r2SCAN with HSE06's shift gives amorphous Si64H27N9 at 2.388 g/cm³ (remark: a learned potential made the glass; this method failed a lab check: refractive index) a refractive index at 633 nm of 3.829.
r2SCAN with HSE06's shift predicts that amorphous 59SnO2·30GeO2·11WO3 (remark: a learned potential made the glass) has a calculated E_Tauc of 3.16 eV and a refractive index at 633 nm of 1.945.
r2SCAN+rVV10 gives amorphous Si40Al31Hf29 oxynitride with 10% N (remark: a learned potential made the glass) a dens. of 4.770 g/cm³, a Young's modulus E of 114 GPa, an average cation coordination number of 4.67, an average bond length of 1.861 angstrom and an energy of formation from the elements of -3.02 eV/atom.
r2SCAN meta-GGA predicts that amorphous Zr0.81Al0.13Sc0.06O0.762N0.762 (remark: a learned potential made the glass) has a dielectric constant κ (static) of 28.0.
r2SCAN with HSE06's shift gives amorphous 41.7Al2O3·25Ta2O5·33.3MgO (remark: a learned potential made the glass) a calculated E_Tauc of 4.97 eV and a refractive index at 633 nm of 1.850.
r2SCAN meta-GGA gives amorphous Fe74Cr10B16 (remark: a learned potential made the glass) a dens. of 7.304 g/cm³, a mean coordination number (MCN) of 12.4, an average bond length of 2.508 angstrom and an energy of formation from the elements of 0.0981 eV/atom.
r2SCAN+rVV10 gives amorphous Si0.66Ca0.34O1.087N0.382 (remark: a learned potential made the glass) a dens. of 2.829 g/cm³, a Young's modulus E of 92.9 GPa, an average cation coordination number of 4.76, an average bond length of 2.013 angstrom and an energy of formation from the elements of -2.62 eV/atom.
r2SCAN with HSE06's shift predicts that amorphous (HfO2)0.86(ZrO2)0.14 (remark: a learned potential made the glass) has a calculated E_Tauc of 5.32 eV and a refractive index at 633 nm of 2.116.
r2SCAN with HSE06's shift gives amorphous 76La2O3·24Al2O3 (remark: a learned potential made the glass) a calculated E_Tauc of 5.23 eV and a refractive index at 633 nm of 2.004.
r2SCAN with HSE06's shift predicts that amorphous Zn76Mg24 oxide (remark: a learned potential made the glass) has a refractive index at 633 nm of 1.967.
r2SCAN with HSE06's shift predicts that amorphous P13Te87 (remark: a learned potential made the glass; this method failed a lab check: Tauc gap, between like materials) has a calculated E_Tauc of 0.515 eV.
a learned potential gives amorphous Ge18As27Sb11Te36.1Se7.9 a dens. of 5.217 g/cm³, a total atomic number density of 31.74 atoms/nm³ and an average CN of 2.879.
r2SCAN+rVV10 gives amorphous In19Ge10Te65S6 (remark: a learned potential made the glass) a dens. of 5.579 g/cm³, a Young's modulus E of 23.6 GPa, a mean coordination number (MCN) of 2.93, an average bond length of 2.770 angstrom and an energy of formation from the elements of -0.138 eV/atom.
r2SCAN with HSE06's shift gives amorphous Hf73Si15Al12 oxynitride with 43% N (remark: a learned potential made the glass) a calculated E_Tauc of 3.64 eV and a refractive index at 633 nm of 2.267.
r2SCAN with HSE06's shift predicts that amorphous Si40C29N11H20 (2.133 g/cm3) (remark: a learned potential made the glass; this method failed a lab check: refractive index) has a refractive index at 633 nm of 2.312.
r2SCAN+rVV10 predicts that amorphous 91.3HfO2·8.7Al2O3 (remark: a learned potential made the glass) has a dens. of 8.780 g/cm³, a Young's modulus E of 168 GPa, an average cation coordination number of 6.23, an average bond length of 2.075 angstrom and an energy of formation from the elements of -3.67 eV/atom.
r2SCAN+rVV10 gives amorphous Ge6Te59Se35 (remark: a learned potential made the glass) a dens. of 5.242 g/cm³, a Young's modulus E of 16.8 GPa, a mean coordination number (MCN) of 2.29, an average bond length of 2.644 angstrom and an energy of formation from the elements of 0.0586 eV/atom.
r2SCAN meta-GGA gives amorphous Ga30Ge8Te54Se8 (remark: a learned potential made the glass) a dielectric constant κ (static) of 16.5.
r2SCAN with HSE06's shift gives amorphous 64.2SiO2·21.2Li2O·14.5TiO2 (remark: a learned potential made the glass) a calculated E_Tauc of 4.73 eV and a refractive index at 633 nm of 1.653.
r2SCAN with HSE06's shift gives amorphous Si36C29N35 (2.756 g/cm3) (remark: a learned potential made the glass; this method failed a lab check: refractive index) a refractive index at 633 nm of 2.440.
a learned potential gives amorphous Si8As16Te59.3Se16.7 a dens. of 5.012 g/cm³, a total atomic number density of 29.28 atoms/nm³ and an average CN of 2.476.
r2SCAN with HSE06's shift gives amorphous La51Ti49 oxide (remark: a learned potential made the glass) a calculated E_Tauc of 4.59 eV and a refractive index at 633 nm of 2.146.
r2SCAN with HSE06's shift gives amorphous Hf33Ba31La30Al6 oxide (remark: a learned potential made the glass) a calculated E_Tauc of 5.13 eV and a refractive index at 633 nm of 1.945.
r2SCAN meta-GGA gives amorphous Ge36S44Se20 (remark: a learned potential made the glass) a dielectric constant κ (static) of 7.72.
r2SCAN meta-GGA gives amorphous Si0.54Ca0.2Zr0.16B0.1O1.105N0.43 (remark: a learned potential made the glass) a dielectric constant κ (static) of 9.18.
a learned potential gives amorphous 30.7Al2O3·57.1SiO2·12.1La2O3 a dens. of 3.287 g/cm³, a total atomic number density of 72.59 atoms/nm³ and an average cation coordination number of 4.634.
r2SCAN meta-GGA gives amorphous 56ZnO·31.1GeO2·9.3MgO·3.6Ga2O3 (remark: a learned potential made the glass) a dielectric constant κ (static) of 12.1.
r2SCAN with HSE06's shift predicts that amorphous 71.6HfO2·17.9ZrO2·5.3Al2O3·5.3SiO2 (remark: a learned potential made the glass) has a calculated E_Tauc of 5.32 eV and a refractive index at 633 nm of 2.078.
r2SCAN meta-GGA gives amorphous Si79Al21 oxynitride with 21% N (remark: a learned potential made the glass) a dielectric constant κ (static) of 5.91.
r2SCAN with HSE06's shift gives amorphous 42.1ZrO2·40.9HfO2·17La2O3 (remark: a learned potential made the glass) a calculated E_Tauc of 5.25 eV and a refractive index at 633 nm of 2.098.
r2SCAN with HSE06's shift gives amorphous Ag6Ge11Te40Se43 (remark: a learned potential made the glass) a refractive index at 1550 nm of 4.191.
r2SCAN+D3 gives amorphous As24Sb10Se66 (remark: a learned potential made the glass) a form. energy of -0.0501 eV/atom.